Simulation summary

Crystal & Symmetry & Case & Functional & Remark & Result \\
\hline
M-phase (P21/c) HfO$_2$ (-111) film with 5 layers of metal ions and vacuum on both sides & - & 1-by-2 cell, both faces clean & r²SCAN+rVV10 & not checked against measurements & mean cation Bader charge Q$_B$ in cation layer 1 from the surface, averaged over the upper and lower faces 2.62 e; mean cation Bader charge Q$_B$ in cation layer 2 from the surface, averaged over the upper and lower faces 2.66 e; mean cation Bader charge Q$_B$ in cation layer 3 from the surface, averaged over the upper and lower faces 2.65 e \\
low-density non-crystalline InGaZnO$_4$ (mass density 5.24 g/cm³) & - & Ga atom (bonded to 4 O; 3.42 Å from the defect) at interstitial H (charge -1; as H on metal; nearest metals Ga at 1.6 Å, In at 2.7 Å, Ga at 2.7 Å, Ga at 2.9 Å and Zn at 2.9 Å) & r²SCAN & such values missed their lab check; a learned potential made the glass; usually not the lowest form at this charge & ⁷¹Ga quadrupolar coupling constant C_Q -7.4 MHz; EFG asymmetry parameter η 0.17 \\
bare Mo(110) surface & - & reaction acetone → C3H5O* + H* (by C-H scission), simulation cell cross-section 1.12 nm² & RPBE//r²SCAN+rVV10 & r2SCAN+rVV10 missed its lab check on barriers; the adsorbed molecule has a nearly broken bond & E$_a$ from the adsorbed state 0.53 eV \\
Y$_2$Si$_2$O$_7$ (amorphous) & - & reaction Y-O + HF → Y-F + H-O of one molecule with one Y-O bond, at one 2.26 Å bond picked for a low transition state and for a low product, with the attacked Y bonded to 8 O, and the leaving O to 1 Si and 2 Y at angles of 98° and 141° to the bond & r²SCAN+rVV10 & this method missed its lab check on reaction energies; a learned potential made the glass; other bonds change too; the search is unsure in glasses with a metal; the molecule falls apart with no barrier; the attacked bond doesn't fully break & energy change on reaction, starting from the free gas and the gas-free glass (negative when favoured) -2.31 eV \\
electron-induced heterolytic cleavage BeBr$_2$ → BeBr⁺ + Br⁻ in the gas phase & - & - & PBE0-D3(BJ)//ωB97X-D3(BJ) & not checked against measurements & thermodynamic energy threshold E$_{thr}$ at 0 K 10.09 eV \\
an O vacancy in amorphous In-Ga-Zn oxide (In:Ga:Zn = 3:1:2) & - & 168-atom sample no. 5, Fermi level at the conduction band minimum, against ½O2 & DD-PBE0 & a learned potential made the glass; not checked against measurements; the highest saddle's energy is only estimated & sum of the lowest formation energy and the long-range migration barrier, charge +2 3.67 eV \\
gaseous SiOI⁻ & - & singlet, anion of: iodooxosilicon & ωB97X-D3(BJ) & - & R_Si–O 1.534 angstrom; R_Si–I 2.779 angstrom; angle I-Si-O 108 deg \\
dissociative ionization of gaseous BCl$_2$(OSiH$_3$) into BCl(OSiH$_3$) + Cl⁺ + 2 e⁻ by electron impact & - & - & B2GP-PLYP-D3(BJ)//ωB97X-D3(BJ) & not checked against measurements & thermodynamic energy threshold E$_{thr}$ at 0 K 17.94 eV \\
(101) surface of α-cristobalite SiO$_2$ with 4.9 Q³ silanols/nm² & - & band of the Si-O stretch of OH bonded to Si (mixed with the motion of the slab's own bonds; one mode per cell) at the reacting site after the step O-H* + RuCp2 → O-Ru(C5H5)* + CpH, supercell cross-section 1.6 nm² & GGA-PBEsol & not checked against measurements; the product may have lower forms & per-cell infrared absorption intensity for light polarized normal to the surface 37 km/mol \\
bare germanium (001) surface with a 2×1 reconstruction & - & band of the Si-H stretch of SiH3 bonded to Si (the higher in wavenumber of 2 such; one mode per cell) at the reacting site after the step Si2H6(g) → Si2H5* + H* (at neighbouring atoms of two dimers in one row (bare Ge and bare Ge)), supercell cross-section 2.6 nm² & GGA-PBEsol & the product may have lower forms & d$_{avg}$ of the bonds involved in the stretching mode 1.502 angstrom \\
reaction Co(CH$_2$CHCH$_2$)(CO)$_3$* + O* → Co(CH$_2$CHCH)(CO)$_3$* + OH* on the Co(0001) surface & - & - & RPBE//rev-vdW-DF2 & this method puts whole depositions too far uphill & reaction energy with each species adsorbed separately 0.02 eV \\
dissociative electron ionisation of an isolated CF$_3$OO molecule into CF$_3$⁺, neutral O$_2$ and 2 outgoing electrons & - & parent molecule: trifluoromethylperoxyl radical & r²SCAN-D4//ωB97X-D3(BJ) & not checked against measurements & thermodynamic energy threshold E$_{thr}$ at 0 K 10.54 eV \\
InAs (indium arsenide) & No. 216 & slip by 1/2[1-10] on the (111) plane, shuffle set, n = 2×10²⁰ cm⁻³ & r²SCAN & - & length of the slip vector, b 4.320 angstrom \\
gaseous CoCp(NH3)⁺ & - & quartet, cation of: ammine(cyclopentadienyl)cobalt & ωB97X-D3(BJ) & - & center-to-ligand d$_{min}$(Co–C) 2.126 angstrom; longest Co–C distance from the central atom to a ligand 2.249 angstrom; R_Co–N 2.035 angstrom; angle between the Co–Cp centroid vector and the Co–N bond 147 deg \\
gaseous BH2(NiPr2) & - & - & PBE0-D3(BJ) & - & permanent dipole moment 2.02 D; ε$_{HOMO}$ -7.23 eV; calculated E$_{LUMO}$ − E$_{HOMO}$ 7.02 eV; E$_{ZPVE}$ 572.6 kJ/mol; standard molar entropy S°_m(298 K) 399 J/(mol K); strongest infrared absorption peak, harmonic wavenumber 3131 cm⁻¹ \\
the gas-phase reaction B(NiPr2)3 → BH(NiPr2)2 + iPrN=CMe2 & - & - & ωB97M(2)//PBE0-D3(BJ) & not checked against measurements & one-step enthalpic barrier at 298 K 256.2 kJ/mol \\